First-principles data

Ca2SbF (space group Cmce, orthorhombic) was studied in r²SCAN+rVV10, where its electric field gradient (EFG) V_zz at antimony nuclei equals -4.35 ×10²¹ V/m², its EFG asymmetry parameter η at the Sb site equals 0.25, its size of the Sb NMR quadrupolar coupling C_Q equals 57.1 MHz, its highest-frequency Sb NQR line equals 16.9 MHz, its electric field gradient (EFG) V_zz at fluorine nuclei equals -1.02 ×10²¹ V/m² and its EFG asymmetry parameter η at the F site equals 0.91.
In experiments on ThRh3 (Pm-3m), the band gap is 0 eV (AuCu3 type, metallic, no gap). Within r²SCAN, L12 ThRh3 is found to have a theoretical VBM–CBM gap of 0.0 eV.